CaI₂O₆ in P2₁, #4 | r2SCAN meta-GGA | total magnetic moment per atom 0.00 Bohr magnetons per atom
InOCl in Pmmn, #59 | r2SCAN+rVV10 | total magnetic moment per atom 0.00 Bohr magnetons per atom
GaCsSCl₂ in Immm, #71 | r2SCAN meta-GGA | total magnetic moment per atom 0.00 Bohr magnetons per atom
MgGeO₃ in Pmma, #51 | r2SCAN meta-GGA | total magnetic moment per atom 0.00 Bohr magnetons per atom